| compound | symmetry | theory | result |
|---|---|---|---|
| tetragonal IrPt | P4/nmm | r²SCAN | mean atomic volume 15 Å3/atom |
| tetragonal TaNbS | P4/nmm | r²SCAN | ρ 9.57 g/cc; energy relative to competing phases 90 meV atom⁻¹; cohesive energy per atom 6.47 eV per atom; density of states at the Fermi level 0.64 per eV per atom |
| La5CeTaN8 | Immm | r²SCAN | E_f -1.4 eV per atom |
| monoclinic Zr36Ni11N12Po | Pm | r²SCAN | calculated electronic band gap 0.0 eV |
| Nb12NiSi5 | I422 | r²SCAN | magnetic moment per atom 0.0 μB per atom |
| tetragonal Hf3SeS | I4mm | r2SCAN+rVV10 | magnetic moment per atom 0.0 μB per atom |
| Cs3AsS4 | Pnma | r2SCAN+rVV10 | K0 19 GPa |
| trigonal Mn13Ge2I24 | P-31c | r2SCAN+U+rVV10 | mean atomic volume 34 Å3/atom |